DFT results

Ca3Cu2Zn7 (R-3m) | r²SCAN | ΔHf: -0.25 eV atom⁻¹
Sr2LaZn2 (P4/mbm) | r²SCAN | ΔHf: -0.14 eV atom⁻¹
Ba4InPu3O12 (P-1) | r2SCAN+U | ΔHf: -3.12 eV atom⁻¹
Zr4Zn2In (Cc) | r²SCAN | ΔHf: -0.26 eV atom⁻¹
B20 manganese monosilicide | r²SCAN | ΔHf: -0.33 eV atom⁻¹ [expt.: formation enthalpy = -60.2 kJ/mol]
C4N4S3 (Pbcn) | r2SCAN+rVV10 | ΔHf: 0.55 eV atom⁻¹
Rb2Hg2SnTe4 (C2/m) | r2SCAN+rVV10 | ΔHf: -0.60 eV atom⁻¹
La2Zn4InAl3 (P-4m2) | r²SCAN | ΔHf: -0.48 eV atom⁻¹
BaS2 (barium disulfide) (C2/c) | r2SCAN+rVV10 | ΔHf: -1.69 eV atom⁻¹
Ti3NiGa2 (P4/mmm) | r²SCAN | ΔHf: -0.46 eV atom⁻¹
Rb3Ca2PuO6 (C2/m) | r2SCAN+U | ΔHf: -2.64 eV atom⁻¹
Sc4Zr2N3S3 (C2/c) | r²SCAN | ΔHf: -2.04 eV atom⁻¹